## AlAs4Ca3Ga [C2, monoclinic]
MGGAC results
reciprocal of the direction-averaged inverse hole effective mass: 0.335 mₑ

## Al5Sb3Se3 [Pmm2, orthorhombic]
r2SCAN results
reciprocal of the direction-averaged inverse hole effective mass: 0.288 mₑ

## Al3Ga3S3SeTe2 [P31m, trigonal]
r2SCAN+D3(BJ) results
remark: doubtful
reciprocal of the direction-averaged inverse hole effective mass: 0.348 mₑ

## Ga3In3P8Y2 [P3m1, trigonal]
mTASK results
reciprocal of the direction-averaged inverse hole effective mass: 0.379 mₑ

## Ca2WO5 [C2/c]
HSE06 results
reciprocal of the direction-averaged inverse hole effective mass: 1.901 mₑ
modulus of rigidity (Hill average): 62.70 GPa
polycrystalline Young's modulus (Hill): 154.4 GPa
max. Γ phonon freq. (computed cell): 930.9 1/cm
Poisson's ratio (Hill): 0.232
longitudinal acoustic velocity (polycrystalline average): 5.756 km s⁻¹

## O2Rb2Sr [P-3m1, trigonal]
PBEsol results
remark: doubtful: the gap is so narrow that the bands may be inverted
reciprocal of the direction-averaged inverse hole effective mass: 0.535 mₑ

## Al2B4N3P3 [C222, orthorhombic]
mBJ results
reciprocal of the direction-averaged inverse hole effective mass: 0.622 mₑ

## CaTe6Zn5 [P3m1, trigonal]
TASK results
reciprocal of the direction-averaged inverse hole effective mass: 0.456 mₑ